Computed values

1. the reaction CH2CHCH* → CHCHCH* + H* on Si-terminated CoSi2(111): r2SCAN+rVV10//rev-vdW-DF2 (remark: the same calculation in rev-vdW-DF2 missed its lab check) reaction barrier measured from the adsorbed reactant 0.53 eV
2. the reaction IrCp(CO)2* → Ir(cyclo[CCHCHCHCH])(CO)2* + H* on Ir(111): rev-vdW-DF2 (remark: this method missed its lab check) reaction barrier measured from the adsorbed reactant 0.69 eV, ETS − E(gas-phase reactant) -2.86 eV
3. CH3NH* dissociation to CH3N* and H* on NiSi(010) with mixed Ni/Si termination (indexed with b < a < c): optB88-vdW//rev-vdW-DF2 (remark: the same calculation in rev-vdW-DF2 missed its lab check) reaction barrier measured from the adsorbed reactant 1.06 eV
4. the reaction Al(iPr-amd)Cl2* → AlCl2* + iPr-amd* on Al-terminated θ-CuAl2(001), iPr-amd: N,N'-diisopropylacetamidinate: r2SCAN+rVV10//rev-vdW-DF2 (remark: the same calculation in rev-vdW-DF2 missed its lab check) reaction barrier measured from the adsorbed reactant 1.27 eV, ETS − E(gas-phase reactant) -0.21 eV
5. the reaction Ru(dmbd)(CO)3* → Ru(CO)3* + dmbd* on Ru(0001) precovered with 7.5 H per nm², 1.59 nm² cell, dmbd: 2,3-dimethylbutadiene: RPBE//rev-vdW-DF2 (remark: a ligand is bound by another atom than usual; DFT didn't follow the whole path) reaction barrier measured from the adsorbed reactant 1.29 eV
6. dissociation of adsorbed HCHO into adsorbed CH2 and O on the N/Ti-terminated TiN(100) surface: RPBE//rev-vdW-DF2 (remark: the barrier may be too low, as DFT didn't follow the whole path) reaction barrier measured from the adsorbed reactant 0.89 eV, ETS − E(gas-phase reactant) 0.20 eV
7. the reaction CH4* → CH3* + H* on Al/Ni-terminated NiAl(110) precovered with 8.5 CH3 per nm², 0.94 nm² cell: RPBE//rev-vdW-DF2 (remark: the barrier may be too high, as the path starts above the reactants' lowest state) reaction barrier measured from the adsorbed reactant 3.10 eV, reverse barrier referenced to the products adsorbed separately 0.80 eV, ETS − E(gas-phase reactant) 3.16 eV, ΔEa,app (covered − clean), with gas-phase reference states 1.44 eV
8. dissociation of adsorbed CH3CHCH into adsorbed CH3CHC and H on the Al/Co-terminated CoAl(110) surface: RPBE//rev-vdW-DF2 reaction barrier measured from the adsorbed reactant 0.31 eV
9. I ligand detachment on Al-terminated Al3Ti(110) (Al(CH3CH(CH3)O)I → Al(CH3CH(CH3)O) + I, all species adsorbed): optB88-vdW//rev-vdW-DF2 (remark: the same calculation in rev-vdW-DF2 missed its lab check; the top lies below the separated reactants or products) reaction barrier measured from the adsorbed reactant 0.72 eV
10. reaction Rh(acac)(cod)* → Rh(cod)* + acac* on Rh(111) precovered with 0.6 acac per nm², 1.57 nm² cell, acac: acetylacetonate, cod: 1,5-cyclooctadiene: optB88-vdW//rev-vdW-DF2 (remark: the same calculation in rev-vdW-DF2 missed its lab check on clean surfaces' barriers; DFT didn't follow the whole path) reaction barrier measured from the adsorbed reactant 0.34 eV, ETS − E(gas-phase reactant) -2.41 eV
11. N2H4(ads) → 2 NH2(ads) on Mo(110) with 6.2 preadsorbed Br atoms per nm², 1.12 nm² cell: r2SCAN+rVV10//rev-vdW-DF2 (remark: the same calculation in rev-vdW-DF2 missed its lab check on clean surfaces' barriers) reaction barrier measured from the adsorbed reactant 0.67 eV, reverse barrier referenced to the products adsorbed separately 3.34 eV, ΔEa,app (covered − clean), with gas-phase reference states 0.53 eV
12. the reaction HCHO* → HCO* + H* on Hf/N-terminated HfN(100): RPBE//rev-vdW-DF2 (remark: the program warned about an electronic state) reaction barrier measured from the adsorbed reactant 1.15 eV, ETS − E(gas-phase reactant) -0.72 eV